DFT results

Q: What does r2SCAN give for cubic InSi in No. 218?
A: The density is 5.22 g/cm³, the energy above competing phases is 381 meV/atom, the cohesive energy is 3.15 eV/atom and the states at Fermi level is 0.46 per eV per atom.

Task: estimate the r2SCAN result for KAl2SbO6 in P1.
Answer: density 4.40 g/cm³, energy above competing phases 12 meV/atom and cohesive energy 5.30 eV/atom

Q: What does r2SCAN+rVV10 give for tetragonal Si3As2S3 in No. 136?
A: The density is 2.29 g/cm³, the energy above competing phases is 72 meV/atom and the cohesive energy is 4.12 eV/atom.

Task: estimate the r2SCAN+rVV10 result for BiCuVO6 in P21/m.
Answer: density 6.09 g/cm³, energy above competing phases 210 meV/atom, cohesive energy 4.62 eV/atom and states at Fermi level 0.12 per eV per atom

Q: What does r2SCAN give for orthorhombic CoRhGe in No. 63?
A: The density is 9.92 g/cm³, the energy above competing phases is 112 meV/atom, the cohesive energy is 4.94 eV/atom and the states at Fermi level is 0.56 per eV per atom.

Q: What does r2SCAN+rVV10 give for monoclinic Si4SO10 in No. 5?
A: The density is 2.23 g/cm³, the energy above competing phases is 45 meV/atom and the cohesive energy is 6.00 eV/atom.

Task: estimate the r2SCAN+rVV10 result for triclinic PtN2O7 in No. 2.
Answer: density 4.50 g/cm³, energy above competing phases 27 meV/atom and cohesive energy 3.89 eV/atom

Q: What does r2SCAN give for R-niobium pentoxide (without spin polarization)?
A: The density is 4.50 g/cm³ and the cohesive energy is 6.75 eV/atom.
In experiments on Nb2O5 (phase not stated), the density is 4.55 g/cm³ and the cohesive energy is 6.85 eV per atom (atomization enthalpy at 298 K, from measured heats, thermochemical cycle).

Task: estimate the r2SCAN result for monoclinic AlTi3N5 in No. 8.
Answer: density 4.19 g/cm³, energy above competing phases 133 meV/atom and cohesive energy 6.18 eV/atom

Task: estimate the r2SCAN result for rhombohedral LuAuTe2 in No. 166.
Answer: density 7.34 g/cm³, energy above competing phases 113 meV/atom and cohesive energy 3.96 eV/atom

Task: estimate the r2SCAN result for tetragonal LaCoGa6 in No. 123.
Answer: density 7.15 g/cm³, energy above competing phases 15 meV/atom, cohesive energy 3.64 eV/atom and states at Fermi level 0.38 per eV per atom

Task: estimate the r2SCAN+U result for hexagonal RbLiFe2O4 in No. 182.
Answer: density 3.51 g/cm³ and energy above competing phases 23 meV/atom

Task: estimate the PBEsol result for tetragonal Ir2MoGa in No. 139.
Answer: density 15.93 g/cm³, energy above competing phases 184 meV/atom and states at Fermi level 0.92 per eV per atom

Task: estimate the r2SCAN result for monoclinic NaFe4Sb12 in No. 10.
Answer: density 6.79 g/cm³, energy above competing phases 202 meV/atom, cohesive energy 2.81 eV/atom and states at Fermi level 0.49 per eV per atom

Q: What does r2SCAN+rVV10 give for monoclinic FeScAlCrTe6 in No. 8?
A: The density is 5.37 g/cm³, the energy above competing phases is 52 meV/atom and the cohesive energy is 3.75 eV/atom.

Q: What does r2SCAN+rVV10 give for Bi2MoO5 in P1?
A: The density is 8.10 g/cm³, the energy above competing phases is 56 meV/atom, the cohesive energy is 4.84 eV/atom and the states at Fermi level is 0.05 per eV per atom.

Q: What does r2SCAN+rVV10 give for orthorhombic AgRuS3 in No. 29?
A: The density is 5.98 g/cm³, the energy above competing phases is 161 meV/atom, the cohesive energy is 4.14 eV/atom and the states at Fermi level is 0.47 per eV per atom.

Task: estimate the r2SCAN+rVV10 result for monoclinic AuWSe3 in No. 11.
Answer: density 8.86 g/cm³, energy above competing phases 50 meV/atom and cohesive energy 4.42 eV/atom

Task: estimate the r2SCAN+rVV10 result for tetragonal AlCrO4F in No. 85.
Answer: density 3.60 g/cm³, energy above competing phases -3 meV/atom and cohesive energy 5.35 eV/atom

Q: What does r2SCAN give for trigonal ZnScO in No. 147?
A: The density is 5.06 g/cm³, the energy above competing phases is 128 meV/atom, the cohesive energy is 4.95 eV/atom and the states at Fermi level is 0.29 per eV per atom.

Task: estimate the r2SCAN result for orthorhombic Ti2Zn3Si in No. 65.
Answer: density 6.08 g/cm³, energy above competing phases 105 meV/atom, cohesive energy 3.40 eV/atom and states at Fermi level 0.49 per eV per atom

Q: What does r2SCAN+U+rVV10 give for monoclinic Ni3SnO5 in No. 6?
A: The density is 6.83 g/cm³ and the energy above competing phases is 36 meV/atom.

Task: estimate the r2SCAN+U result for orthorhombic AcCoO3 in No. 72.
Answer: density 8.94 g/cm³

Task: estimate the r2SCAN+U result for monoclinic TiVO4 in No. 12.
Answer: density 4.42 g/cm³ and energy above competing phases 24 meV/atom